{"formula": "Mo2Sn3Pb", "sg": "Fmm2", "xc": "PBEsol", "remark": "without LO-TO splitting", "highest-frequency Γ mode without LO–TO splitting [cm^-1]": 213}
{"formula": "Mg2SiTe4", "sg": "I-42m", "xc": "LDA", "me* [m0]": 0.65}
{"formula": "CdZnS2", "sg": "R3m", "case": "+1.5% shear strain between [0001] and [11-20]", "xc": "PBEsol", "calculated Eg [eV]": 1.23}
{"formula": "rock-salt HfN", "case": "+2.4% strain along [111], no Poisson relaxation", "xc": "LAK", "N(E) within ~0.2 eV of EF [states/eV per atom]": 0.306, "Fermi-surface average of vF [10⁵ m/s]": 10.66}